First-principles data

SrPdZn in No. 62 / DFT-r2SCAN / per-axis rms displacement of Sr atoms from equilibrium at 298 K: 0.105 angstrom / per-axis rms displacement of Pd atoms from equilibrium at 298 K: 0.113 angstrom / per-axis rms displacement of Zn atoms from equilibrium at 298 K: 0.113 angstrom